Calculated properties

ordered Mg0.4Cd0.2Zn0.4O (R-3m, no. 166) by r2SCAN => lattice constant a 3.058 Å, lattice constant c 37.77 Å